Within PBEsol, Si substituting for W at the (103)[010] symmetric tilt grain boundary in C11b WSi2 (one antisite atom per 1.00 nm²) (remark: not checked against measurements) is found to have a segregation energy from a substitutional site in bulk WSi2 (negative if bound) (most stable site) of -1.47 eV.